| Crystal | Space group | System | Functional | Result |
|---|---|---|---|---|
| V7Cr intermetallic | I4/mmm, #139 | +1.5% biaxial strain in the (001) plane | DFT-r2SCAN | lattice constant a 4.244 Å; lattice constant c 11.69 Å; density 6.445 g/cm³; mean distance to the nearest neighbour 2.566 Å; shortest distance from Cr to its first shell of neighbours 2.559 Å; longest distance from Cr to its first shell of neighbours 2.559 Å |
| Al3B4N7 | R3m, #160 | at 10 GPa | DFT-HSE06 | calculated smallest direct gap 5.444 eV |